DFT results

PdIrYSi2 (I-4m2, #119), 193Ir Mössbauer spectroscopy by r2SCAN → quadrupole splitting ΔE_Q of Ir -1.56 mm/s, V_zz at the Ir nucleus -10.1 ×10²¹ V/m², EFG asymmetry (Ir) 0.00
β-Si3N4 (P6_3/m, #176), defect pair of oxygen replacing nitrogen and carbon replacing nitrogen (O_N–C_N) by r2SCAN (remark: C_N–O_N(-1) is lower with its parts further apart) → metastable acceptor ionization energy (0/−) 4.16 eV
Ga3FeSc2 (P6_3/mmc, #194) by r²SCAN + spin-orbit coupling → MCA energy 0.099 meV per magnetic atom
Ir2ZrHfLa (I-4m2, #119) by r2SCAN → magnitude of e²qQ/h at the Hf site 1733 MHz, highest Hf NQR frequency 371 MHz